compound & space group & case & theory & remark & result & expt. \\
\hline
Ca$_5$GeP$_2$ & Cmcm, #63 & - & r2SCAN & - & calculated band gap 0.00 eV & - \\
Mn$_2$TiSiC$_2$ & P6$_3$/mmc, #194 & double counting: fixed, bands: r2scan, kelvin: 600 & r²SCAN+DMFT at 600 K with a fixed double counting, paramagnetic & - & paramagnet's gap by DMFT 0.0 eV; paramagnet's largest lasting local moment along one axis by DMFT 0.80 μB; largest instantaneous local moment along one axis by DMFT 2.06 μB & - \\
NiAgPS$_4$ & P1, #1 & - & r²SCAN+rVV10 & - & largest atomic moment 1.40 μB; magnetisation 0.00 T; size of the spin polarisation at Fermi level 39 %; lead of parallel spins over the best other order -42 meV per magnetic atom & - \\
VAl$_2$O$_4$ & P4$_1$22, #91 & double counting: following, bands: r2scan, kelvin: 600 & r²SCAN+DMFT at 600 K, paramagnetic & - & gap of the paramagnet by DMFT 3.6 eV; paramagnet's largest lasting local moment along one axis by DMFT 2.91 μB; largest instantaneous local moment along one axis by DMFT 2.98 μB & - \\
Hg$_2$PbF$_6$ & Cmce, #64 & - & G₀W₀@r²SCAN & - & least direct gap by G0W0 from r2SCAN 3.75 eV; excess of the least direct gap over the band gap by G0W0 from r2SCAN 0.00 eV & - \\
AlPO4 & P42/m & - & r²SCAN+rVV10 & - & calculated band gap 6.08 eV & AlPO4 (phase not stated): optical gap = 8.1 eV \\
Au$_7$Sb$_4$ & P$\bar{1}$, #2 & - & the learned potential PET-MAD, at its own relaxed structure and not DFT's & - & volume in a learned potential, at its own relaxed structure 22.40 Å³ per atom; formation energy in a learned potential, at its own relaxed structures 0.041 eV per atom; energy above rivals in a learned potential, at its own relaxed structures 70 meV per atom & - \\
Bi$_3$LaO$_6$ & P6/mmm, #191 & - & r²SCAN+rVV10 & - & density 8.45 g/cm³; energy above competing phases 110 meV/atom; cohesive energy 4.77 eV/atom & - \\
Au$_4$PCl & C2/m, #12 & - & r²SCAN+rVV10 & - & net magnetic moment 0.00 μB per atom & - \\
CsFeMoO5 & P21 & - & HSE06 & - & volume 23.0 Å³ per atom & - \\
MnSO$_4$F & C2/c, #15 & - & r²SCAN+U & - & density 3.40 g/cm³ & - \\
Pd$_6$S & P$\bar{3}$1c, #163 & - & r2SCAN & - & bulk modulus 154 GPa & - \\
HfHO & P$\bar{4}$m2, #115 & - & r²SCAN+rVV10 & - & volume 9.8 Å³ per atom & - \\
(10$\bar{1}$1)-oriented InAgS$_2$ surface & R$\bar{3}$m, #166 & - & r2SCAN & may be polar & surface energy 0.49 J/m² & - \\
PdAs$_2$O$_6$ & P$\bar{3}$1m, #162 & - & HSE06 & - & formation energy -1.02 eV per atom & - \\
WSc$_2$Te$_5$ & P312, #149 & - & r²SCAN+rVV10 & - & net magnetic moment 0.00 μB per atom & - \\
NbNi$_2$Si & Pnma, #62 & - & r2SCAN & - & net magnetic moment 0.00 μB per atom & - \\
Co3Rh4Pt & P-6m2 & - & r2SCAN & - & net magnetic moment 1.22 μB per atom & - \\
Nb$_3$SbS$_6$ & P$\bar{6}$2m, #189 & - & r²SCAN+rVV10 & - & density 4.85 g/cm³; energy above competing phases 33 meV/atom; cohesive energy 5.25 eV/atom; states at Fermi level 0.04 per eV per atom & - \\
GeSb2O7 & P42/m & - & r²SCAN+rVV10 & - & net magnetic moment 0.00 μB per atom & - \\
CrInO$_2$ & R$\bar{3}$m, #166 & - & r²SCAN+U & - & density 6.53 g/cm³; states at Fermi level 0.014 per eV per atom & - \\
Cs$_4$H$_2$Te & Cmmm, #65 & - & HSE06 & - & calculated least direct gap 3.01 eV & - \\
PtCo$_2$ & P$\bar{3}$m1, #164 & - & r2SCAN & - & volume 12.6 Å³ per atom & - \\
Ta$_3$CoLi$_2$S$_7$ & Pm, #6 & - & r²SCAN+rVV10 & - & volume 16.9 Å³ per atom & - \\
Cr$_2$GeTe$_3$ & P2$_1$/m, #11 & - & r²SCAN+rVV10 & the magnetic order is undecided & net magnetic moment 1.06 μB per atom & - \\
Ga$_2$YLaO$_6$ & I$\bar{4}$, #82 & - & r2SCAN & - & formation energy -2.99 eV per atom & - \\
Ga$_5$Ge$_2$Bi & R$\bar{3}$m, #166 & - & r2SCAN & - & energy above competing phases 52 meV/atom; cohesive energy 2.98 eV/atom; states at Fermi level 0.02 per eV per atom & - \\
Fe$_4$Ge$_3$Si & R3, #146 & - & r2SCAN & - & bulk modulus 138 GPa & - \\
Zn$_3$Sb$_2$P$_4$ & P2$_1$, #4 & - & r²SCAN+rVV10 & - & net magnetic moment 0.00 μB per atom & - \\
HfSc$_7$O$_4$N$_4$ & R$\bar{3}$m, #166 & - & r2SCAN & - & formation energy -2.71 eV per atom & - \\
SnPd$_6$Ni & P4/mmm, #123 & - & PBEsol & - & shear modulus 51 GPa; Young's modulus 140 GPa & - \\
Cr$_2$SiSe$_5$ & P$\bar{1}$, #2 & - & r²SCAN+rVV10 & - & volume 23.2 Å³ per atom & - \\